Computed values

Ti2NbSe3Te3 (space group P3m1) by r²SCAN+rVV10 → electronic density of states near the Fermi level (within about 0.2 eV) 0.518 states/eV per atom